| compound | case | functional | remark | result |
|---|---|---|---|---|
| H_i at the SiO$_2$/Al$_{0.25}$Ga$_{0.75}$N interface for both polarities of Al$_{0.25}$Ga$_{0.75}$N | 0.0 Å into the amorphous SiO2 from interface 2, the N face, (000-1), of Al0.25Ga0.75N against SiO2, bonded to 1 O at charge +1, bonded to 1 N at charge -1 | TASK | one site in one model; the H stays a proton, with its electrons on the stack's own atoms; its depth differs with its charge; the same calculation in HSE06 missed its lab check | transition level above valence band of Al0.25Ga0.75N (+1/-1) 2.83 eV |
| Al on Si's site near the interface of Si3N4 on the polar faces of Al0.25Ga0.75N | 2.6 Å into the amorphous Si3N4 from interface 1, the metal face, (0001), of Al0.25Ga0.75N against Si3N4, at a site bonded to 4 N | HSE | one site in one model; a metastable level; involves a charge at which the stack's own anions bond to each other; the defect moves or rebonds away from this site; not converged with the cell's size; this method missed its lab check | transition level above valence band of Al0.25Ga0.75N (+1/0) 1.35 eV; transition level below conduction band of Al0.25Ga0.75N (+1/0) 2.37 eV; transition level above valence band of amorphous Si3N4 (+1/0) 0.72 eV; transition level below conduction band of amorphous Si3N4 (+1/0) 3.72 eV |